## ordered Sn0.125Si0.375Ge0.5 (Pm)
HSE06 results
E_mix (ref. SnGe and SiGe, both Pmna): 31.42 meV per atom

## ordered Sn0.25Si0.25Ge0.5 (Pmn21)
HSE06 results
E_mix (ref. SnGe and SiGe, both Pmna): 34.75 meV per atom

## ordered Sn0.375Si0.125Ge0.5 (Pm)
MS-B86bl results
remark: doubtful: it includes the strain energy of another functional's geometry
E_mix (ref. SnGe and SiGe, both Pmna): 36.55 meV per atom